Simulation summary

compound & space group & case & theory & remark & result \\
\hline
one Ti atom filling a monovacancy 4.6 Å beneath the Ru(101̄0) surface & - & - & BEEF-vdW on rescaled rev-vdW-DF2 geometries & the same calculation in rev-vdW-DF2 missed its lab check on pure metals & E_f(Ti_Ru) with respect to solid Ti and Ru -1.09 eV \\
thermal ALD of TiSi on Si-terminated TiSi(210) (axes b < c < a) from TiCl4, then Si2Cl6, then H2 & - & doses: 10 Pa for 2 s then 100 Pa for 10 s then 100 Pa for 10 s, with 5 s purges & a mean-field microkinetic model on optB88-vdW//rev-vdW-DF2 (worse than guessing on published processes) & this model missed its lab check; no growth of TiSi; that may be false, as this functional puts deposition too far uphill & net Si GPC at 300 °C 0.00 atoms/nm²; net Ti GPC at 300 °C 0.00 atoms/nm² \\
diamond cubic Si & - & substitutional Sb atom paired with interstitial C (Sb_Si–Cᵢ), charge +2, spin 1/2, about Cs symmetry, nucleus: Si with 4 Si at 2.34 to 2.36 Å, 3.25 Å from the atom with the most spin, mean of 2 alike & PBEsol on HSE06 geometries & another electronic state than HSE06's & site spin magnetisation (Voronoi-cell integration) 0.019 electrons \\
free-standing Hf₀.₅Zr₀.₅O₂ slab (parent phase: tetragonal P42/nmc, orientation: (110), cation layers: 2) & - & indexed with a = 3.6 Å, b = 3.6 Å, c = 5.2 Å, alternating Hf/Zr layers, coverage of 2 H₂O per 26 Å² surface cell on each side & r2SCAN+rVV10 & this method missed its lab check & γ_surf (mean of both faces, relative to the crystal and free H2O at 0 K) -0.23 J m⁻² \\
Ni₂TaAl & Fm3̄m, #225 & - & RPBE & not checked against measurements; the lattice has imaginary phonons at 295 K in one or more functionals & squared intraband plasma frequency in energy units, ħ²ω_p² 15.8 eV² \\
Pd₅As & C2/m, #12 & r2SCAN-optimized geometry with lattice parameters a < b < c & PBEsol + Boltzmann transport with a constant mean free path & the same calculation in r2SCAN missed its lab check & directionally averaged low-field Hall coefficient R_0 at T = 295 K -0.846 ×10⁻¹⁰ m³/C \\
gas-phase dissociation Ir(Me-amd)(CO)2 → Ir(Me-amd)(CO) + CO & - & Me-amd: N,N'-dimethylacetamidinato & ωB97M-V//ωB97X-D3(BJ) & not checked against measurements & bond strength (BDE, 0 K) 2.70 eV \\
Ag & Fm3̄m, #225 & unsupported (111) film with a thickness of 2.37 nm, made, 10 monolayers & r2SCAN meta-GGA & this method missed its lab check on elements' work functions & workfunction ϕ 4.33 eV \\